DFT results

| Compound | Symmetry | System | Functional | Volume per atom [Å³ per atom] |
|---|---|---|---|---|
| V4Mn3Al | R3m, no. 160 | no spin | r2SCAN meta-GGA | 12.1 |